First-principles data

formula & case & method & remark & result \\
\hline
CH$_3$CCH$_2$ on a tetragonal MoSi$_2$(110) surface terminated by both Mo and Si atoms & - & r2SCAN+rVV10//rev-vdW-DF2 & the same calculation in rev-vdW-DF2 missed its lab check & formation energy (against CH4(g) and H2(g)) 2.24 eV \\
α-cristobalite SiO2(101) with 4.9 single silanols per nm² & Ge atom (in C6H20GeHfN3O3; bonded to 3 O, and to O of the surface) of the adsorbed product of the step Ge-O-H* + Hf(NMe2)4 → Ge-O-Hf(NMe2)3* + HNMe2 (earlier: GeCl4 binds at O-H and loses Cl as HCl, then H2O replaces the grafted group's Cl with OH, releasing HCl (three times)), coverage 0.61 per nm² & PBEsol ΔSCF on r2SCAN+rVV10 geometries & its lab check passed, but had no case like this; a 3p hole stands in for the 3d one; the product may have lower forms & core-level Ge 3d5/2 binding energy (from the vacuum level of the adsorbate-free surface, calibrated to one measured line) 37.15 eV \\